DFT results

With DFT (PBEsol), we obtain for Li substituting for In in rock-salt InAs (space group Fm-3m) (1 in 16) a density of electronic states g(E) within roughly 0.4 eV on either side of the Fermi level of 0.544 states/eV per atom.
With SCAN+rVV10, we obtain for a neutral O interstitial in YNi3Zn2 (space group Cmmm) (36-atom cell) a density of electronic states g(E) within roughly 0.4 eV on either side of the Fermi level of 0.586 states/eV per atom.
Calculations on PdWP2 (space group P63/mmc) with SG4 yield a density of electronic states g(E) within roughly 0.4 eV on either side of the Fermi level of 0.287 states/eV per atom.
Calculations on Cd substituting for Hf in rock-salt HfN (space group Fm-3m) (3.7% Cd) with hybrid DFT (HSE06) yield a density of electronic states g(E) within roughly 0.4 eV on either side of the Fermi level of 0.229 states/eV per atom.
Calculations on MnPdTe (space group R3m, no. 160) with rMS-RPBEl yield a density of electronic states g(E) within roughly 0.4 eV on either side of the Fermi level of 0.158 states/eV per atom and a largest single-site spin moment (m$_{max}$) of 4.254 μB.
Calculations on Al$_3$ScZr$_2$ (space group Imma, no. 74) with rev-vdW-DF2 yield a density of electronic states g(E) within roughly 0.4 eV on either side of the Fermi level of 0.768 states/eV per atom.
With DFT (r2SCAN), we obtain for Sn incorporated on the Bi sublattice (SnBi) in Bi$_2$FeZr$_6$ (space group P31m, no. 157) (sublattice concentration 1/6) (remark: doubtful: the cells may differ in a second way, such as a distortion that only some of them made, so their differences needn't come from the stated change) a density of electronic states g(E) within roughly 0.4 eV on either side of the Fermi level of 0.873 states/eV per atom.
Calculations on B incorporated on the N sublattice (BN) (next to 3 Hf and 3 Zr) in HfN$_2$NbZr (space group R3m, no. 160) (with 25% boron) with DFT (PBEsol) yield a density of electronic states g(E) within roughly 0.4 eV on either side of the Fermi level of 0.489 states/eV per atom.
With DFT (r2SCAN), we obtain for a neutral vacant Ir site (VIr) (next to 6 Ca and 3 Sn) in CaIrSn (space group P31m, no. 157) (periodic cell with 27 atoms) a density of electronic states g(E) within roughly 0.4 eV on either side of the Fermi level of 0.456 states/eV per atom.
Calculations on Al incorporated on the Zn sublattice (AlZn) in GeYZn (space group P6$_3$/mmc, no. 194) (sublattice concentration 1/12) with DFT (PBEsol) yield a density of electronic states g(E) within roughly 0.4 eV on either side of the Fermi level of 0.266 states/eV per atom.
Calculations on RhSi$_2$Ti$_2$ (space group P4/mbm, no. 127) with hybrid DFT (HSE06) yield a density of electronic states g(E) within roughly 0.4 eV on either side of the Fermi level of 0.320 states/eV per atom.
Calculations on a neutral H interstitial in La2PtPdP2 (space group P-6m2) (24-atom cell) with HISS yield a density of electronic states g(E) within roughly 0.4 eV on either side of the Fermi level of 0.164 states/eV per atom.